Calculated properties

Within r2SCAN, Nb2As (Pnma) is found to have a DOS(E_F) of 0.52 per eV per atom.
C8H5NO2 (#2) was studied in r²SCAN+rVV10, where its E_f equals -0.12 eV/atom.
Ca2Pd9As3 (C2/c) was studied in r2SCAN, where its average partial charge on calcium by Bader partitioning equals 1.42 e, its average partial charge on palladium by Bader partitioning equals -0.29 e and its average partial charge on arsenic by Bader partitioning equals -0.07 e.
Ca2Pd2Si (#15) was studied in r2SCAN, where its mean Bader atomic volume of calcium equals 14.3 Å³, its mean Bader atomic volume of palladium equals 26.2 Å³ and its mean Bader atomic volume of silicon equals 23.0 Å³.
Within r²SCAN+rVV10 shifted to the HSE06 gap, LaAcAs2 (#166) is found to have a calculated absorption edge offset above E_g of 0.38 eV, a direct optical absorption onset E_onset at 10 μm⁻¹ of 0.87 eV, an absorption coefficient at 589 nm from direct transitions of 26 per μm and an ideal PCE at 0.5 μm absorber thickness (direct transitions only) of 1.4 %.
Y3SbSe (#62) was studied in r²SCAN+rVV10, where its distance between the nearest yttrium and selenium atoms equals 2.75 angstrom and its distance between the nearest yttrium and antimony atoms equals 3.17 angstrom.
V4AgGaC2 (P-6m2) was studied in r2SCAN, where its interband part of Im ε(ω) at a photon energy of 0.5 eV equals 58, its interband part of Im ε(ω) at a photon energy of 0.75 eV equals 47, its interband part of Im ε(ω) at a photon energy of 1 eV equals 39, its interband part of Im ε(ω) at a photon energy of 1.25 eV equals 35, its interband part of Im ε(ω) at a photon energy of 1.5 eV equals 25 and its interband part of Im ε(ω) at a photon energy of 2 eV equals 22.
Within r2SCAN, Y3ZnN (#62) is found to have an Y-4d N(E_F) per eV per Y atom of 0.14, a Zn-3d N(E_F) per eV per Zn atom of 0.004 and a N-2p N(E_F) per eV per N atom of 0.008.
ThMgSn (#139) was studied in r2SCAN, where its real part of the dielectric constant at a wavelength of 633 nm equals 5.8 and its dielectric loss factor ε″ at 633 nm wavelength equals 22.
Within r²SCAN+rVV10, Tl2OsBr4Cl2 (C2/m) is found to have a VB1–VB2 splitting in the spin channel of the VBM of 0.39 eV.
Within r2SCAN, TaNi8Rh6 (#2) is found to have a net magnetic moment μ of 0.58 Bohr magnetons per atom.
Mn2Pd4InSb (#166) was studied in r2SCAN (remark: metallic, and in good metals electrons carry most of the heat), where its ratio of bulk modulus to shear modulus equals 4.64, its longitudinal wave velocity equals 4.22 km/s, its transverse speed of sound equals 1.73 km/s, its mean sound velocity v_m equals 1.96 km/s, its Debye temperature equals 229 K and its glass limit of κ_lat equals 0.66 W m⁻¹ K⁻¹.